Calculated properties

Task: estimate the r2SCAN+rVV10, without spin-orbit coupling, averaged at 300 K, over all directions result for RhSiSe (P2₁/c, No. 14).
Answer: mean hole effective mass mh* 0.34 m₀

Q: What does r2SCAN, averaged at 300 K, over all directions give for NH₄GaSiO₄ (Pna2₁, No. 33)?
A: The mean hole effective mass mh* is 20.68 m₀.

Q: What does r2SCAN, averaged at 300 K, over all directions give for Ba3Sn3Si2O13 (P-62m)?
A: The mean hole effective mass mh* is 5.25 m₀.

Task: estimate the r2SCAN, averaged at 300 K, over all directions result for MgZn4O5 (P21).
Answer: mean hole effective mass mh* 2.51 m₀

Task: estimate the r2SCAN, without spin-orbit coupling, averaged at 300 K result for the thallium strontium fluoride Tl₂SrF₄ (I4/mmm, No. 139).
Answer: mean hole effective mass mh* 1.75 m₀

Task: estimate the r2SCAN, averaged at 300 K, over all directions result for GaHf₂CN₅ (P-6m2, No. 187).
Answer: mean hole effective mass mh* 1.51 m₀

Task: estimate the r2SCAN, averaged at 300 K, over all directions result for the magnesium hafnium nitride Mg₄HfN₄ (P2/m, No. 10).
Answer: mean hole effective mass mh* 0.98 m₀

Task: estimate the a calculation of effective masses (r2SCAN on HSE06's structure, without spin-orbit coupling) result for HfO2 (P42/nmc).
Answer: mean hole effective mass mh* 1.83 m₀, mh* along the lightest direction 1.82 m₀, highest hole effective mass in any crystal direction 1.84 m₀, DOS effective mass md* for holes 6.88 m₀, separation ΔE between the top valence band and the next lower band at the hole band edge 0.00 eV and minimum splitting between the top two valence bands near the VBM 0.00 eV

Q: What does r2SCAN, averaged at 300 K, over all directions give for Y₄BaSi₃O₁₃ (P6₃, No. 173)?
A: The mean hole effective mass mh* is 6.35 m₀.

Q: What does r2SCAN+rVV10, without spin-orbit coupling, averaged at 300 K, over all directions give for SnZrSi₂Se₆ (P312, No. 149)?
A: The mean hole effective mass mh* is 0.74 m₀.

Q: What does r2SCAN, without spin-orbit coupling, averaged at 300 K, over all directions give for the thallium palladium platinum selenide Tl₂Pd₃PtSe₆ (R-3m, No. 166)?
A: The mean hole effective mass mh* is 0.96 m₀.

Task: estimate the r2SCAN+rVV10, without spin-orbit coupling, averaged at 300 K, over all directions result for the mercury selenide HgSe (Pnma, No. 62).
Answer: mean hole effective mass mh* 0.71 m₀
Measurements on HgSe (zinc blende, F-43m) find a hole mass of 0.78 m_e (single value).